Calculated properties

optB86b-vdW predicts that a neutral K monovacancy (V_{K}) in KLa2TaO6 (C2/m, no. 12) (supercell size: 40 atoms, reference: pure elements) (remark: doubtful: it includes the strain energy of another functional's geometry) has a formation enthalpy of 4.2 eV.

r²SCAN gives a neutral Pd monovacancy (V_{Pd}) in PdAu3 (Pmm2, no. 25) (32-atom cell, Au-rich growth conditions) a formation enthalpy of 0.6 eV.

AM05 predicts that a neutral Pt monovacancy (V_{Pt}) (next to 8 Pt and 4 Y) in YHfPt6 (P4/mmm, no. 123) (supercell size: 32 atoms, reference: pure elements) (remark: doubtful: it includes the strain energy of another functional's geometry) has a formation enthalpy of 2.2 eV.

HSE06 gives a neutral native Ga interstitial (Ga_{i}) in AgGa7 (Fm-3m, no. 225) (32-atom cell, Ag-rich growth conditions) (remark: doubtful: it includes the strain energy of another functional's geometry) a formation enthalpy of 1.2 eV.

HSE06 gives neutral O at an interstitial site (O_{i}) in In2Ga2AlN5 (Cm, no. 8) (supercell size: 30 atoms, reference: pure elements) (remark: doubtful: it includes the strain energy of another functional's geometry) a formation enthalpy of 0.7 eV.

PBEsol predicts that a neutral native La interstitial (La_{i}) in La2AsSe (R-3m, no. 166) (supercell size: 28 atoms, reference: pure elements) has a formation enthalpy of 4.1 eV.

PET-MAD-S 1.6 (machine-learned potential) predicts that neutral Zr on the Hf site (Zr_{Hf}) in HfZr2TaN4 (P-6m2, no. 187) (supercell size: 32 atoms, reference: pure elements) has a formation enthalpy of -0.1 eV.

AM05 gives neutral F at an interstitial site (F_{i}) in CaBi2RuO6 (R3, no. 146) (supercell size: 30 atoms, reference: pure elements) (remark: doubtful: it includes the strain energy of another functional's geometry) a formation enthalpy of -1.5 eV.

r2SCAN+SOC gives neutral La on the Ca site (La_{Ca}) in CaLa2SbN (P4/mmm, no. 123) (supercell size: 40 atoms, reference: pure elements) a formation enthalpy of -0.2 eV.

r²SCAN predicts that a neutral Ga vacancy (site 6 of 7) in Ga7N2P3As2 (P1) (28-atom cell, from the pure elements) has a formation enthalpy of 4.3 eV.

r²SCAN gives a neutral Au monovacancy (V_{Au}) in MnAu2Al (P4/mmm, no. 123) (supercell size: 32 atoms, reference: pure elements) (remark: not the ground state) a formation enthalpy of 0.8 eV.

r2SCAN+D3(BJ) gives neutral H at an interstitial site (H_{i}) in TiSn4Se10 (P-3m1, no. 164) (supercell size: 45 atoms, reference: pure elements) a formation enthalpy of 0.8 eV.

PET-OMat-S (machine-learned potential) predicts that a neutral Se monovacancy (V_{Se}) (site 1 of 4) in Ta2NbMoSe8 (P-6m2, no. 187) (supercell size: 36 atoms, reference: pure elements) (remark: doubtful: it includes the strain energy of another functional's geometry) has a formation enthalpy of 3.1 eV.

r²SCAN predicts that a neutral O monovacancy (V_{O}) (site 4 of 8) in MgGeNb2O8 (Cm, no. 8) (supercell size: 36 atoms, reference: pure elements) has a formation enthalpy of 6.0 eV.

r2SCAN+D3(BJ)-ATM gives neutral Al on the Cu site (Al_{Cu}) (7-fold site) in ScCu9Al2 (C2/m, no. 12) (supercell size: 36 atoms, reference: pure elements) (remark: doubtful: it includes the strain energy of another functional's geometry) a formation enthalpy of -0.7 eV.

optB88-vdW gives a neutral As monovacancy (V_{As}) in In7P2As2Sb3 (I-4m2, no. 119) (supercell size: 28 atoms, reference: pure elements) (remark: doubtful: it includes the strain energy of another functional's geometry) a formation enthalpy of 1.5 eV.